Task: estimate the HSE06 on r2SCAN geometries result for an In atom (with a share of the trapped electrons; neighbours O at 2.17, 2.19, 2.24 and 2.30 Å; nearest metal In at 2.86 Å; 5.88 Å from the defect) at interstitial H (charge -1; as a hydroxyl; nearest metals In at 2.6 Å, In at 2.6 Å, In at 2.8 Å, In at 2.9 Å and In at 3.3 Å) in non-crystalline In-Ga oxide of metal composition In:Ga = 2:1 (remark: such values missed their lab check, which had only other elements; a learned potential made the glass; metals trap two of the electrons, and in HSE06 such forms are almost never as stable as charge +1; the sign means little, as η is near 1).
Answer: quadrupole coupling C_Q of ¹¹⁵In -243 MHz and field-gradient asymmetry η 0.91

Q: What does LAK on r2SCAN geometries give for an In atom (bonded to 5 O; 3.38 Å from the defect) at an O vacancy holding two H (charge 0; as two H on metals; the missing O was bonded to 4 Zn; nearest metals Zn at 1.9 Å, Zn at 1.9 Å, Zn at 2.3 Å, Zn at 2.4 Å and Zn at 3.1 Å) in non-crystalline In-Zn oxide of metal composition In:Zn = 1:5 (remark: such values missed their lab check, which had only other elements; a learned potential made the glass)?
A: The quadrupole coupling C_Q of ¹¹⁵In is -153 MHz.

Q: What does HSE06 on r2SCAN geometries give for an In atom (bonded to 6 O; 3.76 Å from the defect) at an O vacancy (charge 0; the missing O was bonded to 1 Ga and 3 Zn; nearest metals Zn at 1.2 Å, Ga at 1.9 Å, Zn at 2.3 Å, Zn at 2.6 Å and Zn at 3.6 Å) in amorphous 2:1:2 indium-gallium-zinc oxide (remark: such values missed their lab check, which had only other elements; a learned potential made the glass)?
A: The quadrupole coupling C_Q of ¹¹⁵In is 233 MHz.

Q: What does DFT (r2SCAN) give for an In atom (bonded to 5 O; 3.27 Å from the defect) at interstitial H (charge -1; as H on metal; nearest metals Zn at 1.6 Å, In at 2.2 Å, Zn at 2.4 Å, Zn at 3.1 Å and In at 3.3 Å) in amorphous In-Zn oxide (In:Zn = 1:2) (remark: such values missed their lab check, which had only other elements; a learned potential made the glass; usually not the lowest form at this charge; the sign means little, as η is near 1)?
A: The quadrupole coupling C_Q of ¹¹⁵In is 210 MHz and the field-gradient asymmetry η is 0.91.

Q: What does LAK on r2SCAN geometries give for an In atom (with a share of the trapped electrons; neighbours O at 2.17, 2.19, 2.25, 2.43 and 2.57 Å; nearest metal Zn at 2.69 Å; 1.89 Å from the defect) at an O vacancy (charge 0; the missing O was bonded to 2 In and 2 Zn; nearest metals Zn at 1.6 Å, In at 1.9 Å, In at 2.4 Å, Zn at 2.6 Å and Ga at 3.3 Å) in amorphous 1:1:2 indium-gallium-zinc oxide (remark: such values missed their lab check, which had only other elements; a learned potential made the glass)?
A: The quadrupole coupling C_Q of ¹¹⁵In is -134 MHz and the field-gradient asymmetry η is 0.77.

Task: estimate the DFT (r2SCAN) result for an In atom (bonded to 6 O at 2.10 to 2.37 Å) in non-crystalline In-Zn oxide of metal composition In:Zn = 5:1 (defect-free, melt-quenched sample 6) (remark: such values missed their lab check, which had only other elements; a learned potential made the glass).
Answer: quadrupole coupling C_Q of ¹¹⁵In 173 MHz and field-gradient asymmetry η 0.55

Q: What does LAK on r2SCAN geometries give for an In atom (bonded to 5 O; to 6 O without the defect; 3.37 Å from the defect) at an O vacancy with one H 3.9 Å away (charge -1; as H on metal; the missing O was bonded to 2 In and 1 Ga; the metals nearest to the vacant site are In at 1.6 Å, In at 2.0 Å, In at 2.9 Å, In at 3.5 Å and Ga at 3.5 Å) in amorphous InGaZnO4 of low density (5.24 g/cm³) (remark: such values missed their lab check, which had only other elements; a learned potential made the glass; metals trap two of the electrons, and in HSE06 such forms are almost never as stable as charge +1)?
A: The quadrupole coupling C_Q of ¹¹⁵In is 278 MHz.

Task: estimate the DFT (r2SCAN) result for an In atom (bonded to 6 O at 2.02 to 2.60 Å) in non-crystalline In-Ga oxide of metal composition In:Ga = 3:1 (defect-free, melt-quenched sample 7) (remark: such values missed their lab check, which had only other elements; a learned potential made the glass).
Answer: quadrupole coupling C_Q of ¹¹⁵In 348 MHz and field-gradient asymmetry η 0.81